Calculations on Sb2Se3 in Pnma (-4.5% uniaxial strain along [001]) with PET-OMat-S+D3(BJ) (machine-learned potential) yield an energy relative to the unstrained cell of 7.761 meV/atom and a uniaxial stress, positive in tension of -2.076 GPa.
Calculations on α-Si3N4 (-0.8% biaxial strain in the (0001) plane) with PBEsol yield an energy relative to the unstrained cell of 2.044 meV/atom and a mean in-plane stress, positive in tension of -3.832 GPa.
Calculations on TiNiAl4 in Amm2 (+4.5% shear strain between [100] and [001]) with MEAM (force field) yield an energy relative to the unstrained cell of 6.006 meV/atom and a shear stress of 2.855 GPa.
With SevenNet-0 (machine-learned potential), we obtain for Hf2Sn2S7Se in Cm (+2% biaxial strain in the (001) plane) an energy relative to the unstrained cell of 4.251 meV/atom and a mean in-plane stress, positive in tension of 1.373 GPa.
With PBE+D3(BJ), we obtain for an isolated sheet of SnS2 (+0.75% biaxial strain in its plane) an energy relative to the unstrained cell of 1.224 meV/atom and a mean in-plane stress, positive in tension of 0.677 N/m.
Calculations on a sheet of GeBiInTe4 (-1% biaxial strain in its plane) with PBE yield an energy relative to the unstrained cell of 1.620 meV/atom and a mean in-plane stress, positive in tension of -1.041 N/m.
With CHGNet 0.3.0 (machine-learned potential), we obtain for cubic perovskite BaNbO3 (+1.5% uniaxial strain along [110]) an energy relative to the unstrained cell of 1.226 meV/atom and a uniaxial stress, positive in tension of 1.740 GPa.
Calculations on CdZnSe2 in P63mc (+3% biaxial strain in the (0001) plane) with PET-OMat-S (machine-learned potential) yield an energy relative to the unstrained cell of 12.81 meV/atom and a mean in-plane stress, positive in tension of 2.439 GPa.
Calculations on Pt5AgCu3Al3 in P2/m (-2% biaxial strain in the (100) plane) with EAM (force field) (remark: doubtful: it relaxed to a cell whose proportions differ from the given one's by over 8%) yield an energy relative to the unstrained cell of 8.169 meV/atom and a mean in-plane stress, positive in tension of -4.616 GPa.
With PW91, we obtain for Pb2SSe in R-3m (+1% biaxial strain in the (0001) plane) an energy relative to the unstrained cell of 1.244 meV/atom and a mean in-plane stress, positive in tension of 0.725 GPa.
Calculations on ordered PtIn1.5Ga0.5 in P-4m2 (+2% uniaxial strain along [100], other dimensions held) with MACE-MPA-0 (machine-learned potential) yield an energy relative to the unstrained cell of 3.159 meV/atom and a uniaxial stress, positive in tension of 2.310 GPa.
With PET-OMat-S (machine-learned potential), we obtain for ordered Sc0.8Ga0.2N in C2/m (-1% biaxial strain in the (100) plane) an energy relative to the unstrained cell of 2.843 meV/atom and a mean in-plane stress, positive in tension of -4.166 GPa.
Calculations on LiScS2 in R-3m (-3% biaxial strain in the (0001) plane) with PET-OMAD-S+D3(BJ) (machine-learned potential) yield an energy relative to the unstrained cell of 14.80 meV/atom and a mean in-plane stress, positive in tension of -5.039 GPa.
With SevenNet-0+D3(BJ) (machine-learned potential), we obtain for NaBeSb in P6_3/mmc (-0.8% biaxial strain in the (0001) plane) an energy relative to the unstrained cell of 1.247 meV/atom and a mean in-plane stress, positive in tension of -1.128 GPa.
Calculations on GeSi3 in P-4m2 (+3.6% biaxial strain in the (100) plane, other dimensions held) with GFN1-xTB (tight binding) yield an energy relative to the unstrained cell of 30.41 meV/atom and a mean in-plane stress, positive in tension of 5.272 GPa.
Calculations on NiFe in C2/m (-1.5% uniaxial strain along [010]) with MEAM (force field) yield an energy relative to the unstrained cell of 2.014 meV/atom and a uniaxial stress, positive in tension of -3.825 GPa.
With MACE-MPA-0 (machine-learned potential), we obtain for RbK2Mn2F7 in I4/mmm (+1.5% biaxial strain in the (001) plane, other dimensions held) (remark: not the ground state) an energy relative to the unstrained cell of 2.384 meV/atom and a mean in-plane stress, positive in tension of 1.439 GPa.
Calculations on 2H-CuInO2 (-1.2% biaxial strain in the (0001) plane) with LDA yield an energy relative to the unstrained cell of 2.388 meV/atom and a mean in-plane stress, positive in tension of -2.465 GPa.
Calculations on VCuO4 in Imma (+3% uniaxial strain along [001], other dimensions held) with PET-OMat-S (machine-learned potential) yield an energy relative to the unstrained cell of 1.123 meV/atom and a uniaxial stress, positive in tension of 0.927 GPa.
With PET-MAD-S 1.6 (machine-learned potential), we obtain for cubic BaTiO3 in Pm-3m (+1.5% uniaxial strain along [001]) an energy relative to the unstrained cell of 2.119 meV/atom and a uniaxial stress, positive in tension of 3.503 GPa.
With GFN1-xTB (tight binding), we obtain for Ga5AlP4As2 in Cm (-4.5% biaxial strain in the (100) plane, other dimensions held) an energy relative to the unstrained cell of 47.27 meV/atom and a mean in-plane stress, positive in tension of -8.365 GPa.
With Stillinger-Weber (force field), we obtain for wurtzite CdS (+1.5% biaxial strain in the (0001) plane, other dimensions held) an energy relative to the unstrained cell of 5.215 meV/atom and a mean in-plane stress, positive in tension of 2.183 GPa.
Calculations on ordered In0.5Ga0.5P in P3m1 (+2% uniaxial strain along [0001]) with CHGNet 0.3.0 (machine-learned potential) yield an energy relative to the unstrained cell of 1.268 meV/atom and a uniaxial stress, positive in tension of 0.862 GPa.
With PET-OMat-S+D3(BJ) (machine-learned potential), we obtain for ordered InSe0.25S0.75 in Pm (+3.6% shear strain between [001] and [010]) an energy relative to the unstrained cell of 1.600 meV/atom and a shear stress of 0.612 GPa.
Calculations on CoCu in Pmm2 (-0.75% biaxial strain in the (001) plane) with PET-OMat-S (machine-learned potential) yield an energy relative to the unstrained cell of 1.231 meV/atom and a mean in-plane stress, positive in tension of -2.333 GPa.
With PBE, we obtain for ordered Ge0.5Si0.5O2 in Cmmm (+3% uniaxial strain along [010]) an energy relative to the unstrained cell of 9.832 meV/atom and a uniaxial stress, positive in tension of 11.10 GPa.
Calculations on Bi2Sb4Se2Te7 in C2/m (+2.4% uniaxial strain along [010]) with LDA yield an energy relative to the unstrained cell of 2.966 meV/atom and a uniaxial stress, positive in tension of 1.282 GPa.
Calculations on Ag2Nb3S6Te in Amm2 (+3% biaxial strain in the (001) plane, other dimensions held) with PET-OMAD-S (machine-learned potential) yield an energy relative to the unstrained cell of 21.05 meV/atom and a mean in-plane stress, positive in tension of 5.392 GPa.
Calculations on TiSiO4 in P2 (+4.5% shear strain between [100] and [001]) with rigid-ion Morse (force field) yield an energy relative to the unstrained cell of 2.535 meV/atom and a shear stress of 1.195 GPa.
Calculations on AgCuHgI4 in P222 (-2% biaxial strain in the (001) plane) with PET-MAD-S 1.6 (machine-learned potential) yield an energy relative to the unstrained cell of 1.896 meV/atom and a mean in-plane stress, positive in tension of -0.439 GPa.
Calculations on HfZr2TiO8 in C222 (+1.5% shear strain between [010] and [100]) with rev-vdW-DF2 yield an energy relative to the unstrained cell of 0.203 meV/atom and a shear stress of 0.321 GPa.
Calculations on MgAl2S2Se2 in I41md (+3.6% biaxial strain in the (001) plane) with PBEsol yield an energy relative to the unstrained cell of 11.04 meV/atom and a mean in-plane stress, positive in tension of 2.358 GPa.